Crystal	Space group	System	Theory	Remark	Result
Bi₅O₁₂Ru₂	C2/m	-	r2SCAN meta-GGA	-	largest atomic magnetic moment 1.24 μB; saturation magnetic polarisation Js 0.00 T; E(lowest non-FM order) − E(FM) -76 meV per magnetic atom
Ga₄GeSb₂Se	I4̄2m	-	r2SCAN+rVV10	-	lattice contribution to the thermal conductivity along a at 300 K (Boltzmann transport, r2SCAN functional) 10.18 W/mK; lattice thermal conductivity along the b axis at 300 K (BTE, r2SCAN) 10.18 W/mK; lattice contribution to the c-axis thermal conductivity at 300 K from Boltzmann transport theory at the r2SCAN level 9.31 W/mK; cutoff MFP giving half of the total lattice thermal conductivity at 300 K by the BTE with the r2SCAN meta-GGA 100.0 nm; isotope-pure κph at T = 300 K, averaged over directions (BTE, r2SCAN) 10.07 W/mK; fractional four-phonon contribution to the inverse lifetime of heat-carrying phonons at 300 K from Boltzmann transport theory at the r2SCAN level 11.3 %
Mn₃S₆Tl₂	C2/m	-	r2SCAN meta-GGA	-	TDDFT absorption depth at 30.4 nm 31.3 nm; TDDFT absorption depth at 58.4 nm 14.0 nm; reflectivity at 30.4 nm (TDDFT) 0.28 %; reflectivity at 58.4 nm (TDDFT) 8.6 %
BS₃Tm₄	R3̄m	-	r2SCAN meta-GGA	-	crystallographic density Dx 8.27 g/cm^3; density of states at the Fermi level 0.35 per eV per atom
La₂Tc₂U	C2/c	(1 0 1) slab	r2SCAN+rVV10	-	electron work function 3.3 eV
OsPa₂	I4/mcm	(1 0 1) slab	r2SCAN+rVV10	-	γ_surf 2.1 J m⁻²
GaK₃P₂	Ibam	bands: hse06, direction: fastest, kelvin: 300, field: 100, length: 50, mass: 0.35	ensemble Monte Carlo (on r2SCAN's valleys corrected by HSE06, with an input set by hand)	with an input chosen by hand	electron vd,max 0.89 10⁷ cm/s; electric field to reach 90% of the maximum electron drift velocity 120 kV/cm; electric field at peak electron drift velocity 160 kV/cm; relative decrease in electron velocity between the peak-velocity field and twice that field 26 %; electron drift velocity vd at E = 100 kV/cm 0.73 10⁷ cm/s; mean electron energy ⟨E⟩ (F = 100 kV/cm) 0.089 eV
RbGeIO6	P312	-	HSE06 hybrid DFT	-	theoretical bandgap 4.7 eV
ThCr2Si2-type As₂Ni₂Pr	-	-	r2SCAN meta-GGA	4f levels left out	theoretical bandgap 0.0 eV
In₂La₅Rh	Pbam	-	r2SCAN+rVV10	-	ΔEf -0.6 eV atom⁻¹
ordered In₀.₅Al₀.₅Sb	P4̄m2	-	HSEsol	without LO-TO splitting	highest optical phonon frequency at Γ 321 cm^-1
Nb₂O₁₃Se₄	Pc	-	HSE06 hybrid DFT	-	theoretical bandgap 3.7 eV